Computed values

Ga4In2Se3Te2S, isolated sheet
functional: revPBE
remark: doubtful: it includes the strain energy of another functional's geometry
alloy formation energy referenced to the corresponding In6Se3Te2S and Ga6Se3Te2S sheets: 6.042 meV per atom